First-principles data

rock-salt ZrN [Fm-3m] | DFT-LDA (remark: doubtful: it includes the strain energy of another functional's geometry) | heat of formation: -2.19 eV atom⁻¹; vs measured: formation enthalpy -365.3 kJ/mol (298.15 K)
orthorhombic Sn$_{2}$Si$_{9}$Ge [No. 42] | PET-MAD-S 1.6 (machine-learned potential) | volume: 23.8 Å³ per atom
monoclinic Hf$_{2}$SnS$_{6}$ [No. 12], two-dimensional structure, 2 layers | DFT-LDA | ionization potential (IP): 6.73 eV
cubic Sc$_{6}$TiAlN$_{8}$ [No. 225] | DFT (PBEsol) | calculated density: 4.490 g cm⁻³ | mean distance to the closest neighbouring atom: 2.193 Å | length of lattice vector a: 8.774 Å | mean nearest-neighbour (NN) distance of aluminum for a coordination number of 6: 2.193 Å | mean nearest-neighbour (NN) distance of titanium for a coordination number of 6: 2.194 Å